Formula & Symmetry & Case & Functional & Remark & Highest-frequency Γ mode without LO–TO splitting [cm-1] \\
\hline
ZrTiPbN2 & Cmcm & on the lattice of ZrTiPbO2 & HSE06 hybrid DFT & without LO-TO splitting & 868 \\